Computed values

When PbLu6Bi9Te24 [Cm] is calculated with r²SCAN+rVV10, the average volume per atom is 34.2 Å^3/atom.
When Lu2O2Te [I4/mmm] is calculated with r2SCAN, the magnetic moment per atom is 0.00 μ_B/atom.
When Y2Mo2O7 [I41/a] is calculated with r²SCAN+U+rVV10, the calculated minimum direct band gap is 1.25 eV.
When NaCa2YO4 [I-42m] is calculated with r2SCAN, the magnetic moment per atom is 0.00 μ_B/atom.
When the (001) Ba2GeN2 surface [P42/mbc] is calculated with r2SCAN, the E_surf is 0.35 J m-2.
We ran r²SCAN with the RPA's correction on MnP-type nickel monosilicide and found that its average vacancy-set energy with RPA correction is 1.35 eV.
We ran r²SCAN+rVV10 on Pt3Te8 [R-3] and found that its average volume per atom is 25.1 Å^3/atom.
We ran r2SCAN on Ta8Pt2C7 [P4/mmm] and found that its E_form is -0.61 eV atom⁻¹.